Computed values

CaHg$_{3}$ in No. 194 by r²SCAN -> work of adhesion to Al(111) by r2SCAN 1.05 J/m²
La4PS3 in I4/mmm by r²SCAN -> work of adhesion to Al(111) by r2SCAN 0.93 J/m², wetting ratio with Al(111) by r2SCAN 0.494
CaAuIn in Pnma by r²SCAN -> work of adhesion to Al(111) by r2SCAN 1.38 J/m²
Ca$_{2}$Au$_{2}$Pb in No. 127 by r²SCAN -> work of adhesion to Al(111) by r2SCAN 1.17 J/m², energy of the interface with Al(111) by r2SCAN 0.43 J/m², wetting ratio with Al(111) by r2SCAN 0.621
Y$_{12}$Mn$_{5}$C$_{15}$ in No. 189 by r²SCAN -> work of adhesion to Al(111) by r2SCAN 1.79 J/m²
hexagonal TaSi$_{2}$ by r²SCAN -> work of adhesion to Al(111) by r2SCAN 2.87 J/m², energy of the interface with Al(111) by r2SCAN 0.58 J/m², wetting ratio with Al(111) by r2SCAN 1.52
AuTl2 in I4/mcm by r²SCAN -> work of adhesion to Al(111) by r2SCAN 1.41 J/m²
Y$_{2}$Fe$_{2}$C$_{3}$ in No. 12 by r²SCAN -> work of adhesion to Al(111) by r2SCAN 1.64 J/m², energy of the interface with Al(111) by r2SCAN 0.70 J/m², wetting ratio with Al(111) by r2SCAN 0.871
HfZrN$_{2}$ in No. 123, partner: Al(111), face: (0 0 1) by r²SCAN -> work of adhesion to Al(111) by r2SCAN 1.34 J/m²
tetragonal WSi$_{2}$ by r²SCAN -> work of adhesion to Al(111) by r2SCAN 2.52 J/m²
L12 ScAl$_{3}$, partner: Al(111) by r²SCAN -> work of adhesion to Al(111) by r2SCAN 2.12 J/m², wetting ratio with Al(111) by r2SCAN 1.12, energy of the interface with Al(111) by r2SCAN 0.18 J/m²